Q: What does DFT (r2SCAN) give for ScZrCu2 in P4/mmm?
A: The D(EF) is 0.67 per eV per atom.

Q: What does DFT (r2SCAN) give for InIrRhZr in F-43m?
A: The D(EF) is 0.69 per eV per atom.

Q: What does DFT (r2SCAN) give for Cr5Ga in Cmmm?
A: The D(EF) is 0.038 per eV per atom.

Q: What does DFT (r2SCAN) give for Sn2In3RhCa3 in P-62m?
A: The D(EF) is 0.63 per eV per atom.

Task: estimate the r2SCAN+rVV10 result for AuLa2Se in Cmcm.
Answer: D(EF) 0.58 per eV per atom

Task: estimate the DFT (r2SCAN) result for Ga3Au4MgBa2 in P-4m2.
Answer: D(EF) 0.68 per eV per atom

Q: What does DFT (r2SCAN) give for Zn3Ag2La in Cmcm?
A: The D(EF) is 0.54 per eV per atom.

Q: What does DFT (r2SCAN) give for Zn2Mg3Sc2 in Cmmm?
A: The D(EF) is 0.61 per eV per atom.

Q: What does DFT (r2SCAN) give for In5Pt2Sr in Immm?
A: The D(EF) is 0.27 per eV per atom.

Task: estimate the DFT (r2SCAN) result for HfAuIn in I4/mmm.
Answer: D(EF) 0.24 per eV per atom

Task: estimate the DFT (r2SCAN) result for NiV2Si2 in C2/m.
Answer: D(EF) 0.28 per eV per atom

Q: What does DFT (r2SCAN) give for BeNbTaB in Amm2?
A: The D(EF) is 0.36 per eV per atom.